Calculated properties

ωB97M-V/SMD//B3LYP-D4 with no outer waters gives [TiO(C3H4O3)(OH)2]²⁻ in aqueous solution (distorted trigonal bipyramidal, singlet, ligand bound by 1 alcohol O and 1 carboxyl O; ligand, in any protonation state: L-lactate) a q_IAO(Ti) of 1.37 e, an intrinsic atomic orbital charge on the L-lactate ligand of -1.36 e, an average net charge per OH⁻ ligand from IAO population analysis of -0.56 e, an IAO charge on the oxo ligand of -0.88 e and a maximum hydrogen IAO charge of 0.386 e.